PBE predicts that orthorhombic LaScAl₂O₆ (#44) has a reciprocal of the direction-averaged inverse hole effective mass of 1.124 mₑ.
PBEsol gives TiO2 (P3221) (-0.8% uniaxial strain along [1-100]) (remark: doubtful) a reciprocal of the direction-averaged inverse hole effective mass of 1.676 mₑ. Experimentally, unstrained TiO2 (anatase, I41/amd) has a hole mass of 0.8 m_e (298 K).
PBEsol predicts that La2Hf2O7 (Cmc21) has a reciprocal of the direction-averaged inverse hole effective mass of 1.924 mₑ.
revPBE predicts that cubic Zr₃GeO₈ (#215) (remark: doubtful) has a reciprocal of the direction-averaged inverse hole effective mass of 2.819 mₑ.
r2SCAN+D3(BJ) predicts that rhombohedral ordered CdS₀.₄Se₀.₂Te₀.₄ (#160) has a reciprocal of the direction-averaged inverse hole effective mass of 0.232 mₑ.
PBEsol gives rhombohedral InAlO₃ (#161) (+2% (0001) biaxial strain, out-of-plane dimension fixed) (remark: doubtful) a reciprocal of the direction-averaged inverse hole effective mass of 3.685 mₑ.
PBEsol predicts that rhombohedral ordered Sc₀.₆In₀.₄N (#166) ((0001) biaxial strain, ε = +1.5%) has a reciprocal of the direction-averaged inverse hole effective mass of 0.573 mₑ, a strain energy Es of 6.987 meV per atom and a half-trace of the in-plane stress tensor (compression negative) of 6.408 GPa.
PBEsol gives tetragonal ordered PbHf₀.₅Ti₀.₅O₃ (#123) a reciprocal of the direction-averaged inverse hole effective mass of 0.430 mₑ.
r2SCAN predicts that monoclinic Y₂HfTiO₇ (#8) (remark: doubtful) has a reciprocal of the direction-averaged inverse hole effective mass of 3.592 mₑ.
PBE gives beta-Si3N4 (P63/m) a reciprocal of the direction-averaged inverse hole effective mass of 1.043 mₑ.
PBEsol gives a nanosheet of ScGeBiS₄ a reciprocal of the direction-averaged inverse hole effective mass of 0.446 mₑ.
PBE predicts that rhombohedral ordered MgTe₀.₂₅Se₀.₇₅ (#160) (-3% (0001) biaxial strain, out-of-plane dimension fixed) has a reciprocal of the direction-averaged inverse hole effective mass of 0.475 mₑ, a strain energy Es of 16.55 meV per atom and a half-trace of the in-plane stress tensor (compression negative) of -3.268 GPa.